Calculated properties

CaRh2Sn4 (space group Pnma) by r2SCAN meta-GGA -> bulk modulus 97 GPa
La2Sc2O (space group P-3m1) by r2SCAN meta-GGA -> bulk modulus 45 GPa
TbHfON (space group R3m) by r2SCAN meta-GGA -> bulk modulus 190 GPa
Sc2CuSi (space group P2_1/m) by r2SCAN meta-GGA -> bulk modulus 96 GPa
TiTa4N5 (space group I4/m) by r2SCAN meta-GGA -> bulk modulus 334 GPa
A15 Cr3Ir by r2SCAN meta-GGA -> bulk modulus 169 GPa
Mg3Ta2O8 (space group R-3m) by r2SCAN meta-GGA -> bulk modulus 124 GPa
Mn3Co2 (space group R-3m) by r2SCAN meta-GGA -> bulk modulus 123 GPa
SrTiSi2O7 (space group P2_1/c) by r2SCAN+rVV10 -> bulk modulus 125 GPa
MoIr2 (space group Cmcm) by r2SCAN meta-GGA -> bulk modulus 350 GPa
Th2Al3Si (space group Pmm2) by r2SCAN meta-GGA -> bulk modulus 96 GPa
CrSiSe3 (space group R-3) by r2SCAN+rVV10 -> bulk modulus 37 GPa
MgZrO3 (magnesium zirconate) (space group R-3) by r2SCAN+rVV10 -> bulk modulus 159 GPa
BaHfF6 (space group Cmme) by r2SCAN meta-GGA -> bulk modulus 68 GPa
CoIr5 (space group Cmmm) by r2SCAN meta-GGA -> bulk modulus 337 GPa
Ca2CuZn2P3 (space group P6_3/mmc) by r2SCAN+rVV10 -> bulk modulus 79 GPa